Computed values

Compound	Symmetry	Theory	Elastic modulus C44 [GPa]	Poisson's ratio ν_H in the Hill approximation	Polycrystalline P-wave velocity [km s⁻¹]	Polycrystalline transverse sound velocity [km s⁻¹]	θ_D from elastic constants [K]
WVGeSi3	P4mm	PET-OMat-S (machine-learned potential)	162.6	0.197	6.756	4.151	569.6